Crystal  Space group  Functional  Result
MgY₂HfO₆  R3̄  LDA  stiffness matrix element C13 44.93 GPa; stiffness matrix element C33 134.9 GPa; stiffness matrix element C44 50.30 GPa; VRH Poisson's ratio 0.253; vL (polycrystal) 5.799 km/s; speed of sound (shear waves, polycrystal) 3.337 km/s
Na₂InSbI₆  R3  PBEsol  stiffness matrix element C13 12.72 GPa; stiffness matrix element C33 20.92 GPa; stiffness matrix element C44 7.39 GPa; VRH Poisson's ratio 0.357; vL (polycrystal) 2.172 km/s; speed of sound (shear waves, polycrystal) 1.024 km/s
Cd₂Mg₄S₅Se  R3m  PBEsol  stiffness matrix element C13 40.56 GPa; stiffness matrix element C33 85.97 GPa; stiffness matrix element C44 15.30 GPa; VRH Poisson's ratio 0.362; vL (polycrystal) 4.946 km/s; speed of sound (shear waves, polycrystal) 2.297 km/s
MgCdHgS₃  P3m1  PBEsol  stiffness matrix element C13 42.13 GPa; stiffness matrix element C33 91.52 GPa; stiffness matrix element C44 14.60 GPa; VRH Poisson's ratio 0.370; vL (polycrystal) 4.077 km/s; speed of sound (shear waves, polycrystal) 1.849 km/s
MgNbCo2  P4/mmm  HSEsol  stiffness matrix element C13 55.10 GPa; stiffness matrix element C33 163.6 GPa; stiffness matrix element C44 73.74 GPa; largest local magnetic moment (spin contribution) 1.561 μB; VRH Poisson's ratio 0.201; vL (polycrystal) 5.572 km/s
AgZnPO4  I-4  HSE06  stiffness matrix element C13 65.54 GPa; stiffness matrix element C33 88.95 GPa; stiffness matrix element C44 26.11 GPa; VRH Poisson's ratio 0.367; vL (polycrystal) 4.845 km/s; speed of sound (shear waves, polycrystal) 2.217 km/s
Fr₂NaScBr₂Cl₄  I4/mmm  PBEsol  stiffness matrix element C13 9.62 GPa; stiffness matrix element C33 40.64 GPa; stiffness matrix element C44 8.75 GPa; VRH Poisson's ratio 0.265; vL (polycrystal) 2.832 km/s; speed of sound (shear waves, polycrystal) 1.600 km/s
Cd2Zn3Te5  I-4m2  PBEsol  stiffness matrix element C13 38.30 GPa; stiffness matrix element C33 63.24 GPa; stiffness matrix element C44 25.50 GPa; VRH Poisson's ratio 0.319; vL (polycrystal) 3.519 km/s; speed of sound (shear waves, polycrystal) 1.815 km/s
In₄Al₂AsP₅  P3m1  PBEsol  stiffness matrix element C13 39.64 GPa; stiffness matrix element C33 134.3 GPa; stiffness matrix element C44 29.86 GPa; VRH Poisson's ratio 0.289; empirically predicted hardness HV 5.210 GPa; vL (polycrystal) 5.221 km/s
LaH2I  P-3m1  LDA  stiffness matrix element C13 9.21 GPa; stiffness matrix element C33 42.99 GPa; stiffness matrix element C44 8.53 GPa; VRH Poisson's ratio 0.262
Ti₄NbCo₃  P4/mmm  PBEsol  stiffness matrix element C13 150.9 GPa; stiffness matrix element C33 136.7 GPa; stiffness matrix element C44 69.55 GPa; largest local magnetic moment (spin contribution) 0.812 μB; VRH Poisson's ratio 0.388; vL (polycrystal) 5.322 km/s
LaNiZnSi  R3m  PBEsol  stiffness matrix element C13 59.17 GPa; stiffness matrix element C33 117.8 GPa; stiffness matrix element C44 34.26 GPa; orientationally averaged unscreened plasma frequency 4.049 eV; ħω_p,ab 4.370 eV; intraband plasma frequency ωp (E ∥ c) 3.312 eV